Within RPBE//r2SCAN+rVV10, the etch step (*O)3SiF + HF(g) + NH3(g) → (*O)2SiF2 + *OH + NH3(g) (HF breaking the Si-O back bond, with NH3 as the proton's relay) on a-SiO2 (1.4 free OH nm⁻²) (site: Si, initial bonds: F 1.58 Å, O 1.62 Å, O 1.64 Å, O 1.66 Å, bond broken: 1.66 Å, cell area: 1.45 nm²) (remark: r2SCAN+rVV10 missed its lab check on barriers; a barrierless path may exist; a higher saddle may lie on the way; one patch of a glass that a learned potential made; one site of one small amorphous model; the saddle covers only a later part of the step; the surface is metastable, as it has a lower form) is found to have an activation barrier (from the adsorbed state) of 0.09 eV and a transition-state energy (relative to the separated reactants) of -0.45 eV.